Q: What does r2SCAN+rVV10 give for a (010)-oriented surface of C2H6KN4O4P (Fdd2) (top layer H (out of NH), then NH (out of NH2), CO, O, H (out of NH2), NH, KP, N (out of NH) and NH2, from the bulk band edges)?
A: The EA is 0.13 eV.

Q: What does r2SCAN give for a (0001)-oriented surface of Ba5Er2Al2ZrO13 (P63/mmc) (top layer BaO, then Al, from the bulk band edges) (remark: 4f levels left out)?
A: The EA is 2.25 eV.